Simulation summary

At the DFT-PBEsol level, NbO4V (space group Pmn2_1, orthorhombic) (2 + 2 superlattice) shows a mean distance from Nb to its 6 nearest neighbours of 2.008 Å.

According to DFT-PBEsol, AsGa3P2 (space group Cm, monoclinic) has a hole mass (harmonic mean over directions) of 0.195 m_e.

At the DFT-r2SCAN level, Mg2SSe (space group P4/nmm, tetragonal) (4 + 4 superlattice) shows a density of 3.492 g/cm³, a mean distance to the nearest neighbour of 2.603 Å, a lattice constant a of 3.775 Å, a lattice constant c of 21.31 Å, a mean distance from Se to its 6 nearest neighbours of 2.700 Å and a mean distance from S to its 6 nearest neighbours of 2.636 Å.

At the DFT-PBE level, Al2Co4TaTi (space group P4/mmm, tetragonal) (2 + 2 superlattice) shows a formation energy of -0.46 eV/atom.